First-principles data

r2SCAN predicts that monoclinic CuHgGaTe3 (Cm, monoclinic) has an average nearest-neighbor distance at the 4-coordinate Ga site of 2.665 Å.